Computed values

Crystal, Symmetry, System, Method, Remark, Result
orthorhombic WTaSi4, #65, "substitutional vanadium on the tantalum site, 1 in 6", DFT-r2SCAN, doubtful: it includes the strain energy of another functional's geometry, substitutional energy -0.1 eV
Si3CGe2, Cm, -, DFT-PBEsol, -, "near-Fermi-level density of states (DOS, window half-width ≈ 0.4 eV) 0.147 states/eV per atom"